First-principles data

compound	symmetry	functional	crystal density [g/cc]	avg. NN distance rNN [Å]	unit cell dimension a [Å]	lattice parameter b [Å]	lattice parameter c [Å]	β (conventional cell) [degrees]
ordered In0.6Al0.2Ga0.2Sb	Cm	DFT-PBEsol	5.416	2.708	23.36	4.500	6.365	105.8